First-principles data

formula, space group, method, remark, result
monoclinic CdSb2S4, "C2/m, no. 12", r2SCAN+rVV10, -, formation energy from the elements -0.51 eV/atom
rhombohedral La2TeS, "R-3m, no. 166", r²SCAN, -, "near-Fermi-level density of states (DOS, window half-width ≈ 0.2 eV) 0.350 states/eV per atom; ⟨v_F⟩ 3.678 10⁵ m/s; orientationally averaged unscreened plasma frequency 2.099 eV; ħω_p,ab 2.439 eV; ρ_0λ averaged over transport directions 47.79 10⁻¹⁶ Ω m²; ρ_0λ within the basal plane 36.06 10⁻¹⁶ Ω m²"
tetragonal In-Sn compound InSn, "P4/mmm, no. 123", r²SCAN, doubtful, ⟨v_F⟩ 10.82 10⁵ m/s
tetragonal zinc indium gallium telluride ZnInGaTe4, "I-4, no. 82", HSE, -, cell volume per atom 32.5 A^3/atom